DFT results

formula, symmetry, system, method, theoretical band-gap energy [eV]
La2SeF2Cl2, R-3m, "sheet, 2 layers", HISS, 4.1